Relaxed structures from a DFT study of interstitial Li at the P core of the Lomer edge dislocation in GaP (F-43m)

They can include metastable forms and reference structures, such as a clean host or a free molecule. Learned potentials proposed many of the starting structures, and made any amorphous part.

The defect in the dipole's cell (Ga280LiP280, charge -1), relaxed in r2SCAN:
561
Lattice="19.1433 -19.3605 -1.9294 19.1434 19.3605 1.9258 0 0 15.4207" pbc="T T T"
Ga 27.442 -6.182 -0.104
Ga 19.187 -17.298 -0.005
P 17.392 -15.851 -0.004
P 21.198 -15.918 -0.005
Ga 19.663 -11.77 -0.005
Ga 23.497 -11.809 -0.007
Ga 15.909 -11.676 -0.002
Ga 12.146 -11.515 0
P 25.491 -10.465 -0.011
P 21.597 -10.389 -0.006
P 10.207 -10.262 -0.001
P 14.077 -10.267 -0.002
P 17.821 -10.341 -0.003
Ga 8.295 -6.421 -0.002
Ga 12.119 -6.421 -0.003
Ga 15.87 -6.316 -0.004
Ga 19.591 -6.227 -0.006
Ga 23.463 -6.209 -0.004
Ga 31.283 -6.139 -0.032
P 10.207 -5.166 -0.003
P 6.461 -5.03 -0.003
P 13.953 -5.03 -0.003
P 17.653 -4.845 -0.004
P 21.465 -4.832 -0.004
P 25.37 -4.78 0.003
P 33.34 -4.781 0.002
P 29.354 -4.741 -0.031
Ga 8.997 -1.195 -0.004
Ga 11.416 -1.194 -0.004
Ga 5.333 -0.793 -0.003
Ga 15.079 -0.792 -0.005
Ga 1.485 -0.714 -0.003
Ga 18.926 -0.713 -0.007
Ga 22.8 -0.659 -0.013
Ga 35.894 -0.668 -0.003
Ga 26.7 -0.554 -0.014
Ga 31.997 -0.555 0.003
Li 28.057 -4.052 1.829
P 18.82 -18.64 1.925
Ga 21.405 -14.553 1.923
Ga 17.597 -14.498 1.926
P 23.412 -13.204 1.921
P 19.555 -13.134 1.924
P 15.838 -12.999 1.926
Ga 10.207 -8.971 1.926
Ga 14.068 -8.974 1.926
Ga 17.824 -9.002 1.924
Ga 21.603 -8.998 1.922
Ga 25.495 -9.023 1.915
Ga 29.353 -9.031 1.917
P 8.273 -7.711 1.926
P 12.141 -7.711 1.925
P 15.946 -7.631 1.925
P 19.689 -7.595 1.923
P 23.533 -7.617 1.921
P 27.419 -7.565 1.902
Ga 10.206 -3.887 1.925
Ga 6.582 -3.722 1.925
Ga 13.83 -3.722 1.924
Ga 17.441 -3.488 1.923
Ga 21.229 -3.459 1.922
Ga 33.546 -3.364 1.923
Ga 25.095 -3.33 1.916
P 8.454 -2.433 1.924
P 11.959 -2.433 1.924
P 4.931 -2.13 1.925
P 15.48 -2.13 1.923
P 19.246 -2.062 1.923
P 23.048 -2.017 1.924
P 35.62 -2.03 1.926
P 26.935 -1.832 1.93
P 31.759 -1.834 1.942
Ga 7.866 1.83 1.923
Ga 12.549 1.831 1.923
Ga 3.898 2.013 1.924
Ga 16.518 2.013 1.923
Ga 20.373 2.064 1.923
Ga 24.147 2.136 1.922
Ga 34.563 2.144 1.916
Ga 27.705 2.558 1.931
Ga 31 2.559 1.932
P 10.208 2.983 1.922
P 5.999 3.329 1.923
P 14.417 3.329 1.923
P 18.361 3.443 1.923
P 22.172 3.504 1.924
P 25.76 3.761 1.926
P 32.945 3.764 1.926
P 29.352 4.111 1.927
Ga 8.272 7.414 1.919
Ga 12.146 7.415 1.92
Ga 16.061 7.554 1.922
Ga 19.896 7.59 1.924
Ga 23.649 7.685 1.925
Ga 27.412 7.845 1.926
P 10.208 8.877 1.918
P 14.067 8.899 1.92
P 17.961 8.971 1.924
P 21.737 9.019 1.924
P 25.481 9.093 1.925
Ga 23.688 13.045 1.923
Ga 19.966 13.135 1.924
Ga 16.098 13.154 1.924
P 18.094 14.529 1.927
P 21.904 14.515 1.924
Ga 29.474 -2.056 3.125
Ga 23.498 -11.807 3.848
P 25.493 -10.461 3.844
P 21.598 -10.388 3.85
Ga 23.455 -6.208 3.846
Ga 31.296 -6.127 3.842
P 21.46 -4.831 3.849
P 25.351 -4.767 3.837
P 33.349 -4.773 3.847
Ga 10.209 4.451 3.85
P 8.25 5.968 3.849
P 12.166 5.968 3.849
Ga 14.066 10.337 3.848
P 12.142 11.789 3.841
Ga 19.186 -17.299 3.855
P 21.197 -15.919 3.851
P 17.395 -15.847 3.862
Ga 19.663 -11.77 3.853
Ga 15.909 -11.676 3.854
Ga 12.146 -11.515 3.855
P 10.207 -10.261 3.854
P 14.077 -10.267 3.854
P 17.821 -10.341 3.853
Ga 8.295 -6.421 3.853
Ga 12.118 -6.42 3.853
Ga 15.869 -6.316 3.853
Ga 19.589 -6.227 3.852
Ga 27.403 -6.165 3.885
P 10.207 -5.166 3.852
P 6.461 -5.03 3.853
P 13.953 -5.03 3.852
P 17.652 -4.845 3.851
P 29.346 -4.694 3.857
Ga 8.998 -1.195 3.852
Ga 11.417 -1.195 3.853
Ga 5.336 -0.793 3.853
Ga 15.078 -0.792 3.852
Ga 1.493 -0.714 3.854
Ga 18.924 -0.713 3.853
Ga 22.791 -0.659 3.86
Ga 35.918 -0.668 3.852
Ga 26.671 -0.536 3.873
Ga 32.093 -0.512 3.86
P 7.434 0.514 3.851
P 12.981 0.514 3.851
P 3.537 0.667 3.853
P 16.879 0.667 3.851
P 20.741 0.721 3.853
P 24.59 0.825 3.87
P 34.144 0.845 3.873
P 28.231 1.272 3.857
P 30.488 1.273 3.858
Ga 6.158 4.713 3.85
Ga 14.259 4.713 3.85
Ga 18.154 4.809 3.852
Ga 21.964 4.859 3.854
Ga 25.659 5.083 3.854
Ga 33.045 5.084 3.854
Ga 29.352 5.356 3.854
P 16.147 6.157 3.851
P 20.006 6.224 3.852
P 23.721 6.36 3.853
P 27.418 6.564 3.854
P 31.285 6.564 3.853
Ga 17.954 10.363 3.851
Ga 21.734 10.359 3.852
Ga 25.49 10.386 3.852
P 16.026 11.745 3.851
P 23.612 11.729 3.851
P 19.869 11.765 3.852
Ga 18.312 15.908 3.852
Ga 22.111 15.873 3.851
P 20.304 17.297 3.852
P 18.796 -18.648 5.78
Ga 21.403 -14.554 5.779
Ga 17.597 -14.498 5.789
P 23.411 -13.204 5.775
P 19.554 -13.134 5.782
P 15.838 -12.998 5.783
Ga 10.207 -8.97 5.781
Ga 14.067 -8.974 5.781
Ga 17.823 -9.002 5.781
Ga 21.601 -8.998 5.777
Ga 25.477 -9.04 5.78
P 8.273 -7.71 5.781
P 12.141 -7.71 5.781
P 15.945 -7.631 5.781
P 19.687 -7.595 5.78
P 23.53 -7.615 5.775
P 27.405 -7.594 5.794
Ga 10.207 -3.886 5.78
Ga 6.579 -3.721 5.78
Ga 13.836 -3.721 5.78
Ga 17.458 -3.487 5.778
Ga 21.274 -3.455 5.776
Ga 25.207 -3.374 5.775
Ga 33.492 -3.373 5.774
Ga 29.333 -3.234 5.76
P 8.452 -2.433 5.78
P 11.962 -2.434 5.78
P 4.923 -2.132 5.779
P 15.49 -2.131 5.778
P 19.273 -2.066 5.778
P 23.125 -2.032 5.777
P 35.576 -2.031 5.776
P 27.109 -1.919 5.783
P 31.597 -1.91 5.77
Ga 7.866 1.83 5.779
Ga 12.55 1.83 5.779
Ga 3.897 2.012 5.781
Ga 16.519 2.013 5.779
Ga 20.374 2.063 5.783
Ga 24.144 2.14 5.796
Ga 34.569 2.15 5.804
Ga 27.704 2.564 5.774
Ga 31.004 2.565 5.775
P 10.208 2.983 5.777
P 5.998 3.329 5.778
P 14.418 3.328 5.778
P 18.362 3.442 5.78
P 22.171 3.507 5.787
P 25.758 3.764 5.783
P 32.948 3.768 5.785
P 29.353 4.114 5.784
Ga 8.272 7.415 5.777
Ga 12.146 7.416 5.776
Ga 16.06 7.555 5.778
Ga 19.896 7.59 5.78
Ga 23.649 7.685 5.781
Ga 27.413 7.846 5.781
P 10.208 8.878 5.774
P 14.066 8.901 5.776
P 17.962 8.971 5.779
P 21.738 9.019 5.78
P 25.481 9.093 5.78
Ga 23.688 13.045 5.779
Ga 19.966 13.135 5.78
Ga 16.1 13.153 5.779
P 18.095 14.529 5.778
P 21.905 14.515 5.779
Ga 19.173 -17.304 7.708
P 17.373 -15.865 7.71
P 21.188 -15.924 7.704
Ga 19.664 -11.767 7.708
Ga 23.493 -11.813 7.705
Ga 15.908 -11.674 7.71
Ga 12.145 -11.512 7.711
P 25.488 -10.47 7.705
P 21.598 -10.388 7.705
P 10.207 -10.259 7.71
P 14.076 -10.265 7.709
P 17.82 -10.341 7.709
Ga 8.295 -6.42 7.709
Ga 12.119 -6.42 7.708
Ga 15.871 -6.315 7.708
Ga 19.592 -6.225 7.707
Ga 23.452 -6.212 7.705
Ga 27.384 -6.125 7.701
Ga 31.321 -6.13 7.697
P 10.207 -5.165 7.708
P 6.46 -5.029 7.708
P 13.954 -5.029 7.708
P 17.655 -4.844 7.706
P 21.466 -4.83 7.705
P 25.351 -4.775 7.703
P 33.35 -4.774 7.704
P 29.353 -4.653 7.709
Ga 8.997 -1.194 7.707
Ga 11.417 -1.194 7.707
Ga 5.328 -0.794 7.707
Ga 15.086 -0.794 7.706
Ga 1.474 -0.717 7.708
Ga 18.94 -0.716 7.707
Ga 22.825 -0.671 7.707
Ga 35.877 -0.672 7.706
Ga 26.764 -0.58 7.712
Ga 31.939 -0.583 7.707
P 7.429 0.511 7.706
P 12.986 0.511 7.705
P 3.525 0.664 7.707
P 16.889 0.664 7.705
P 20.762 0.713 7.707
P 24.641 0.794 7.711
P 34.063 0.796 7.711
P 28.231 1.283 7.707
P 30.475 1.284 7.707
Ga 10.209 4.449 7.705
Ga 6.156 4.712 7.706
Ga 14.26 4.712 7.705
Ga 18.155 4.808 7.708
Ga 21.964 4.86 7.714
Ga 25.661 5.086 7.71
Ga 33.042 5.087 7.711
Ga 29.352 5.358 7.711
P 8.25 5.966 7.703
P 12.166 5.966 7.703
P 16.148 6.157 7.706
P 20.007 6.225 7.709
P 23.722 6.361 7.709
P 27.419 6.566 7.71
P 31.283 6.567 7.71
Ga 10.216 10.321 7.704
Ga 14.072 10.331 7.707
Ga 17.956 10.362 7.707
Ga 21.734 10.359 7.708
Ga 25.49 10.387 7.708
P 16.028 11.744 7.706
P 23.612 11.73 7.707
P 12.148 11.788 7.702
P 19.87 11.765 7.708
Ga 18.283 15.905 7.705
Ga 22.099 15.873 7.706
P 20.284 17.295 7.705
P 18.792 -18.649 9.635
Ga 21.398 -14.559 9.631
Ga 17.593 -14.501 9.632
P 23.404 -13.213 9.628
P 19.551 -13.136 9.632
P 15.836 -13 9.636
Ga 10.207 -8.969 9.638
Ga 14.068 -8.973 9.637
Ga 17.824 -9 9.635
Ga 21.601 -8.999 9.633
Ga 25.485 -9.031 9.627
P 8.273 -7.709 9.637
P 12.141 -7.709 9.636
P 15.946 -7.63 9.636
P 19.689 -7.594 9.634
P 23.531 -7.616 9.632
P 27.416 -7.572 9.621
Ga 10.207 -3.886 9.635
Ga 6.577 -3.72 9.636
Ga 13.837 -3.72 9.635
Ga 17.464 -3.486 9.634
Ga 21.286 -3.455 9.634
Ga 25.226 -3.378 9.635
Ga 33.475 -3.38 9.636
Ga 29.354 -3.237 9.633
P 8.451 -2.433 9.635
P 11.963 -2.433 9.635
P 4.919 -2.132 9.635
P 15.494 -2.132 9.634
P 19.282 -2.067 9.634
P 23.142 -2.035 9.634
P 35.558 -2.034 9.634
P 27.149 -1.93 9.639
P 31.554 -1.929 9.639
Ga 7.862 1.827 9.633
Ga 12.553 1.828 9.633
Ga 3.889 2.009 9.634
Ga 16.526 2.01 9.633
Ga 20.385 2.058 9.635
Ga 24.167 2.118 9.64
Ga 34.535 2.118 9.641
Ga 27.702 2.561 9.636
Ga 31.002 2.56 9.637
P 10.208 2.979 9.631
P 5.993 3.325 9.632
P 14.422 3.325 9.632
P 18.37 3.438 9.633
P 22.186 3.495 9.637
P 25.759 3.763 9.637
P 32.944 3.764 9.637
P 29.352 4.11 9.638
Ga 8.271 7.41 9.631
Ga 12.147 7.411 9.632
Ga 16.063 7.552 9.634
Ga 19.895 7.592 9.635
Ga 23.65 7.686 9.636
Ga 27.413 7.848 9.637
P 10.209 8.874 9.63
P 14.067 8.896 9.633
P 17.961 8.972 9.635
P 21.738 9.02 9.635
P 25.481 9.095 9.636
Ga 23.686 13.046 9.635
Ga 16.106 13.149 9.634
Ga 19.965 13.136 9.635
P 18.091 14.53 9.634
P 21.902 14.516 9.634
P 25.484 -10.479 11.544
Ga 27.384 -6.133 11.545
P 29.351 -4.662 11.548
Ga 19.179 -17.301 11.561
P 17.385 -15.855 11.557
P 21.192 -15.922 11.56
Ga 19.661 -11.77 11.56
Ga 23.49 -11.817 11.552
Ga 15.908 -11.676 11.563
Ga 12.145 -11.515 11.565
P 21.596 -10.39 11.559
P 10.207 -10.261 11.565
P 14.076 -10.267 11.564
P 17.82 -10.342 11.562
Ga 8.295 -6.419 11.564
Ga 12.119 -6.419 11.564
Ga 15.871 -6.314 11.563
Ga 19.593 -6.224 11.561
Ga 23.454 -6.211 11.561
Ga 31.319 -6.137 11.559
P 10.207 -5.165 11.563
P 6.46 -5.029 11.563
P 13.954 -5.029 11.563
P 17.656 -4.844 11.562
P 21.468 -4.831 11.562
P 25.355 -4.775 11.564
P 33.345 -4.774 11.566
Ga 8.996 -1.194 11.562
Ga 11.417 -1.194 11.562
Ga 5.326 -0.794 11.562
Ga 15.087 -0.794 11.561
Ga 1.471 -0.717 11.564
Ga 18.942 -0.716 11.561
Ga 22.829 -0.672 11.564
Ga 35.87 -0.674 11.565
Ga 26.782 -0.591 11.577
Ga 31.919 -0.595 11.584
P 7.428 0.511 11.561
P 12.986 0.511 11.561
P 3.523 0.663 11.563
P 16.89 0.664 11.561
P 20.765 0.712 11.562
P 24.65 0.787 11.566
P 34.051 0.788 11.567
P 28.23 1.284 11.568
P 30.473 1.283 11.569
Ga 10.208 4.445 11.558
Ga 6.154 4.708 11.559
Ga 14.262 4.709 11.558
Ga 18.158 4.805 11.559
Ga 21.965 4.859 11.558
Ga 25.661 5.085 11.564
Ga 33.041 5.085 11.565
Ga 29.351 5.356 11.565
P 8.249 5.96 11.556
P 12.168 5.96 11.556
P 16.151 6.152 11.558
P 20.008 6.224 11.56
P 23.723 6.36 11.562
P 27.419 6.565 11.563
P 31.283 6.566 11.563
Ga 10.21 10.323 11.554
Ga 14.072 10.331 11.558
Ga 17.956 10.361 11.563
Ga 21.733 10.36 11.563
Ga 25.49 10.387 11.563
P 16.027 11.745 11.563
P 23.611 11.73 11.562
P 12.142 11.792 11.555
P 19.868 11.766 11.563
Ga 18.271 15.905 11.563
Ga 22.093 15.874 11.562
P 20.275 17.293 11.562
P 27.397 -7.624 13.433
P 18.809 -18.644 13.489
Ga 21.404 -14.554 13.487
Ga 17.597 -14.499 13.486
P 23.41 -13.206 13.485
P 19.554 -13.135 13.488
P 15.837 -13 13.491
Ga 25.471 -9.055 13.467
Ga 10.207 -8.971 13.492
Ga 14.067 -8.974 13.491
Ga 17.823 -9.002 13.489
Ga 21.6 -8.999 13.487
P 8.273 -7.711 13.491
P 12.141 -7.71 13.491
P 15.945 -7.631 13.49
P 19.687 -7.596 13.488
P 23.53 -7.618 13.487
Ga 10.207 -3.886 13.491
Ga 6.577 -3.721 13.491
Ga 13.836 -3.721 13.49
Ga 17.461 -3.486 13.49
Ga 21.281 -3.455 13.491
Ga 25.224 -3.378 13.501
Ga 33.475 -3.378 13.504
Ga 29.345 -3.304 13.53
P 8.451 -2.433 13.49
P 11.962 -2.433 13.49
P 4.921 -2.132 13.491
P 15.492 -2.131 13.489
P 19.277 -2.067 13.49
P 23.135 -2.035 13.492
P 35.563 -2.035 13.494
P 27.142 -1.935 13.506
P 31.556 -1.934 13.516
Ga 7.864 1.829 13.488
Ga 12.551 1.829 13.487
Ga 3.893 2.011 13.489
Ga 16.521 2.012 13.487
Ga 20.376 2.062 13.485
Ga 24.148 2.134 13.48
Ga 34.554 2.134 13.482
Ga 27.702 2.562 13.5
Ga 31.001 2.561 13.501
P 10.208 2.98 13.487
P 5.995 3.327 13.488
P 14.419 3.327 13.487
P 18.364 3.441 13.488
P 22.174 3.504 13.484
P 25.757 3.764 13.49
P 32.945 3.764 13.491
P 29.351 4.111 13.492
Ga 8.27 7.406 13.482
Ga 12.148 7.407 13.481
Ga 16.065 7.548 13.484
Ga 19.897 7.589 13.488
Ga 23.65 7.684 13.49
Ga 27.413 7.846 13.491
P 10.21 8.866 13.476
P 14.07 8.89 13.48
P 17.963 8.969 13.489
P 21.738 9.019 13.489
P 25.482 9.093 13.49
Ga 23.686 13.046 13.49
Ga 16.103 13.15 13.492
Ga 19.963 13.136 13.49
P 18.089 14.531 13.492
P 21.901 14.516 13.49
P 7.432 0.513 15.417
P 12.982 0.513 15.416
P 3.532 0.666 15.417
P 16.88 0.667 15.415
P 20.745 0.719 15.414
P 24.605 0.817 15.404
P 34.097 0.819 15.405
P 28.226 1.275 15.423
P 30.475 1.276 15.424
Ga 10.209 4.449 15.414
Ga 6.156 4.712 15.415
Ga 14.259 4.712 15.415
Ga 18.154 4.808 15.415
Ga 21.964 4.859 15.415
Ga 25.659 5.083 15.419
Ga 33.043 5.084 15.418
Ga 29.351 5.356 15.421
P 8.25 5.965 15.413
P 12.166 5.966 15.413
P 16.148 6.156 15.415
P 20.006 6.224 15.416
P 23.722 6.36 15.418
P 27.418 6.564 15.419
P 31.284 6.564 15.418
Ga 10.217 10.311 15.4
Ga 14.075 10.322 15.404
Ga 17.957 10.361 15.416
Ga 21.734 10.359 15.417
Ga 25.49 10.386 15.418
P 16.028 11.742 15.417
P 23.612 11.729 15.417
P 12.155 11.768 15.401
P 19.869 11.765 15.417
Ga 18.274 15.906 15.421
Ga 22.095 15.874 15.418
P 20.279 17.294 15.418
